gaseous WF5(NHMe), name: pentafluoro(methylamido)tungsten by binary-encounter-Bethe (BEB) theory on Hartree-Fock orbitals with an ωB97M-V threshold (remark: not checked against measurements; Hartree-Fock's electronic state may differ from DFT's) -> Maxwell-averaged electron ionisation rate coefficient ⟨σv⟩ at T_e = 2 eV 6.8e-17 m³/s, Maxwell-averaged electron ionisation rate coefficient ⟨σv⟩ at T_e = 3 eV 7.2e-16 m³/s, Maxwell-averaged electron ionisation rate coefficient ⟨σv⟩ at T_e = 5 eV 6.6e-15 m³/s, Maxwell-averaged electron ionisation rate coefficient ⟨σv⟩ at T_e = 10 eV 5e-14 m³/s
gaseous ZnEt2(OMe2), name: (dimethyl ether)diethylzinc by binary-encounter-Bethe (BEB) theory on Hartree-Fock orbitals with an ωB97M-V threshold (remark: not checked against measurements) -> Maxwell-averaged electron ionisation rate coefficient ⟨σv⟩ at T_e = 2 eV 6.2e-16 m³/s, Maxwell-averaged electron ionisation rate coefficient ⟨σv⟩ at T_e = 3 eV 4.4e-15 m³/s, Maxwell-averaged electron ionisation rate coefficient ⟨σv⟩ at T_e = 5 eV 2.7e-14 m³/s, Maxwell-averaged electron ionisation rate coefficient ⟨σv⟩ at T_e = 10 eV 1.4e-13 m³/s
gaseous EtSH, name: ethanethiol by binary-encounter-Bethe (BEB) theory on Hartree-Fock orbitals with an ωB97M-V threshold (remark: not checked against measurements) -> Maxwell-averaged electron ionisation rate coefficient ⟨σv⟩ at T_e = 2 eV 3e-16 m³/s, Maxwell-averaged electron ionisation rate coefficient ⟨σv⟩ at T_e = 3 eV 2.2e-15 m³/s, Maxwell-averaged electron ionisation rate coefficient ⟨σv⟩ at T_e = 5 eV 1.4e-14 m³/s, Maxwell-averaged electron ionisation rate coefficient ⟨σv⟩ at T_e = 10 eV 6.8e-14 m³/s
gaseous IrOI2, name: diiodooxoiridium by binary-encounter-Bethe (BEB) theory on Hartree-Fock orbitals with an ωB97M-V threshold (remark: not checked against measurements; Hartree-Fock's electronic state may differ from DFT's) -> Maxwell-averaged electron ionisation rate coefficient ⟨σv⟩ at T_e = 2 eV 5.1e-16 m³/s, Maxwell-averaged electron ionisation rate coefficient ⟨σv⟩ at T_e = 3 eV 4.1e-15 m³/s, Maxwell-averaged electron ionisation rate coefficient ⟨σv⟩ at T_e = 5 eV 2.5e-14 m³/s, Maxwell-averaged electron ionisation rate coefficient ⟨σv⟩ at T_e = 10 eV 1.2e-13 m³/s